compound & symmetry & system & method & work function [eV] \\
\hline
CaPtGa & Pnma & (010) facet, t$_{film}$ = 4.4 Å & r2SCAN & 2.62 \\
titanium disilicide & - & slab cut parallel to the (001) plane, ≈9-Å-thick layer & PW91 & 3.69 \\